Ca2Rh5Ge4 (#69) by DFT-r2SCAN => closest Rh–Ge contact distance 2.41 Å, closest Ca–Ge contact distance 3.25 Å